Calculated properties

Calculations on the gas-phase dissociative electron attachment e⁻ + MgCp(SMe) → MgCp + SMe⁻ with B2GP-PLYP-D3(BJ)//ωB97X-D3(BJ) (remark: not checked against measurements) yield an Eth (thermochemical, 0 K) of 1.50 eV.

With ωB97M-V//ωB97X-D3(BJ), we obtain for electron-impact cracking of IrCl(CO)3 gas to Ir(CO)3⁺ + Cl + 2e⁻ (remark: not checked against measurements) an Eth (thermochemical, 0 K) of 11.58 eV.

Calculations on the gas-phase dissociative ionization e⁻ + CFBr2I → CFBr2⁺ + I + 2 e⁻ with r2SCAN-D4//ωB97X-D3(BJ) yield an Eth (thermochemical, 0 K) of 9.72 eV.

Calculations on the gas-phase dissociative electron attachment e⁻ + Hdmamp → CH2NMe2 + (CH3)2COH⁻ (parent molecule: 1-dimethylamino-2-methyl-2-propanol) with B2GP-PLYP-D3(BJ)//ωB97X-D3(BJ) (remark: not checked against measurements) yield an Eth (thermochemical, 0 K) of 3.23 eV.

Calculations on the gas-phase ion-pair formation e⁻ + TeEtCl → TeCl⁻ + C2H5⁺ + e⁻ with ωB97M-V//ωB97X-D3(BJ) (remark: not checked against measurements) yield an Eth (thermochemical, 0 K) of 7.85 eV.

With CCSD(T)//ωB97X-D3(BJ), we obtain for the F⁻ + Si(NH2)⁺ ion-pair channel of gas-phase SiF(NH2) under electron impact (remark: not checked against measurements) an Eth (thermochemical, 0 K) of 9.81 eV.

Calculations on electron-impact cracking of SiH2Cl2 gas to SiH2Cl⁺ + Cl + 2e⁻ with r2SCAN-D4//ωB97X-D3(BJ) (remark: not checked against measurements) yield an Eth (thermochemical, 0 K) of 12.65 eV.

Calculations on the gas-phase dissociative ionization e⁻ + TiCl3(OSiMe3) → TiCl3⁺ + OSiMe3 + 2 e⁻ with ωB97M-V//ωB97X-D3(BJ) (remark: not checked against measurements) yield an Eth (thermochemical, 0 K) of 13.79 eV.

With r2SCAN-D4//ωB97X-D3(BJ), we obtain for the gas-phase dissociative ionization e⁻ + SI2 → SI⁺ + I + 2 e⁻ (remark: not checked against measurements) an Eth (thermochemical, 0 K) of 10.43 eV.

Calculations on the gas-phase dissociative electron attachment e⁻ + Te(SiH3)Cl → Te(SiH3)⁻ + Cl with ωB97M-V//ωB97X-D3(BJ) (remark: not checked against measurements) yield an Eth (thermochemical, 0 K) of 0.17 eV.

Calculations on the gas-phase dissociative electron attachment e⁻ + PbOF → PbO + F⁻ with r2SCAN-D4//ωB97X-D3(BJ) (remark: not checked against measurements) yield an Eth (thermochemical, 0 K) of -0.31 eV.

With r2SCAN-D4//ωB97X-D3(BJ), we obtain for the gas-phase dissociative electron attachment e⁻ + ZrF3(NMe2) → ZrF3⁻ + NMe2 (remark: not checked against measurements) an Eth (thermochemical, 0 K) of 2.85 eV.

Calculations on the gas-phase dissociative electron attachment e⁻ + Al(OMe) → Al + OCH3⁻ with r2SCAN-D4//ωB97X-D3(BJ) (remark: not checked against measurements) yield an Eth (thermochemical, 0 K) of 3.42 eV.

With ωB97M-V//ωB97X-D3(BJ), we obtain for the gas-phase ion-pair formation e⁻ + Ru(Me-amd)2(CO) → Ru(Me-amd)(CO)⁺ + Me-amd⁻ + e⁻ (Me-amd: N,N'-dimethylacetamidinato) (remark: not checked against measurements) an Eth (thermochemical, 0 K) of 8.30 eV.

With B2GP-PLYP-D3(BJ)//ωB97X-D3(BJ), we obtain for the H⁻ + ScH2⁺ ion-pair channel of gas-phase ScH3 under electron impact (remark: not checked against measurements; a ground state's spin is unsure) an Eth (thermochemical, 0 K) of 9.17 eV.

Calculations on the gas-phase ion-pair formation e⁻ + Ru(C6H6)(cod) → Ru(cod)⁻ + C6H6⁺ + e⁻ (cod: 1,5-cyclooctadiene) with ωB97M-V//ωB97X-D3(BJ) (remark: not checked against measurements) yield an Eth (thermochemical, 0 K) of 11.56 eV.

Calculations on dissociative electron attachment to gas-phase SeO2(OH) yielding O⁻ and SeO(OH) with ωB97M-V//ωB97X-D3(BJ) (remark: not checked against measurements) yield an Eth (thermochemical, 0 K) of 0.96 eV.

Calculations on the gas-phase ion-pair formation e⁻ + Sn(OH)(OiPr) → Sn(OH)⁻ + OiPr⁺ (rearranged) + e⁻ with B2GP-PLYP-D3(BJ)//ωB97X-D3(BJ) (remark: not checked against measurements) yield an Eth (thermochemical, 0 K) of 8.48 eV.

Calculations on the I⁻ + TaI2⁺ ion-pair channel of gas-phase TaI3 under electron impact with ωB97M-V//ωB97X-D3(BJ) (remark: not checked against measurements; a ground state's spin is unsure) yield an Eth (thermochemical, 0 K) of 7.77 eV.

With B2GP-PLYP-D3(BJ)//ωB97X-D3(BJ), we obtain for the gas-phase ion-pair formation e⁻ + Hf(NMe2)3(OiPr) → Hf(NMe2)3⁺ + OiPr⁻ + e⁻ (remark: not checked against measurements) an Eth (thermochemical, 0 K) of 8.88 eV.

With B2GP-PLYP-D3(BJ)//ωB97X-D3(BJ), we obtain for dissociative electron attachment to gas-phase CoHCl2 yielding Cl⁻ and CoHCl (remark: not checked against measurements; spin-contaminated) an Eth (thermochemical, 0 K) of -1.15 eV.

With ωB97M-V//ωB97X-D3(BJ), we obtain for dissociative electron attachment to gas-phase MoOCl2 yielding O⁻ and MoCl2 (remark: not checked against measurements; unsure, as CCSD(T) disagrees) an Eth (thermochemical, 0 K) of 5.05 eV.

Calculations on the gas-phase DEA reaction AlHCl + e⁻ → AlCl⁻ + H with CCSD(T)//ωB97X-D3(BJ) (remark: not checked against measurements) yield an Eth (thermochemical, 0 K) of 1.34 eV.

Calculations on the Cl⁻ + Se(CF3)⁺ ion-pair channel of gas-phase Se(CF3)Cl under electron impact with CCSD(T)//ωB97X-D3(BJ) (remark: not checked against measurements) yield an Eth (thermochemical, 0 K) of 8.98 eV.

With B2GP-PLYP-D3(BJ)//ωB97X-D3(BJ), we obtain for the gas-phase ion-pair formation e⁻ + IrH(PF3)4 → IrH(PF3)3⁺ + PF3⁻ + e⁻ (remark: not checked against measurements) an Eth (thermochemical, 0 K) of 10.86 eV.

Calculations on the gas-phase dissociative ionization e⁻ + Hf(tBu)(OMe)3 → Hf(OMe)3⁺ + tBu + 2 e⁻ with PBE0-D3(BJ)//ωB97X-D3(BJ) (remark: not checked against measurements) yield an Eth (thermochemical, 0 K) of 8.70 eV.

With r2SCAN-D4//ωB97X-D3(BJ), we obtain for the electron-impact fragmentation of BCl(PH3) gas into the anion BCl⁻ and the cation PH3⁺ (remark: not checked against measurements; a ground state's spin is unsure; the neutral has a lower form) an Eth (thermochemical, 0 K) of 9.57 eV.

With B2GP-PLYP-D3(BJ)//ωB97X-D3(BJ), we obtain for the gas-phase ion-pair formation e⁻ + Fe(acac)2 → Fe(acac)⁺ + acac⁻ + e⁻ (acac: acetylacetonato) (remark: not checked against measurements) an Eth (thermochemical, 0 K) of 8.35 eV.

Calculations on dissociative electron attachment to gas-phase NbO(NH2)3 yielding O⁻ and Nb(NH2)3 with CCSD(T)//ωB97X-D3(BJ) (remark: not checked against measurements; some of this molecule's thresholds have a large triples correction; a structure keeps a stray imaginary mode) yield an Eth (thermochemical, 0 K) of 6.68 eV.

Calculations on the gas-phase dissociative ionization e⁻ + GeEtCl → GeEt⁺ + Cl + 2 e⁻ with r2SCAN-D4//ωB97X-D3(BJ) (remark: not checked against measurements) yield an Eth (thermochemical, 0 K) of 11.09 eV.

Calculations on the process SnHF2(g) + e⁻ → SnF2(g) + H⁺(g) + 2e⁻ with CCSD(T)//ωB97X-D3(BJ) (remark: not checked against measurements) yield an Eth (thermochemical, 0 K) of 14.38 eV.

With B2GP-PLYP-D3(BJ)//ωB97X-D3(BJ), we obtain for the gas-phase dissociative electron attachment e⁻ + ZrCpH3 → ZrH3 + Cp⁻ (remark: not checked against measurements) an Eth (thermochemical, 0 K) of 3.02 eV.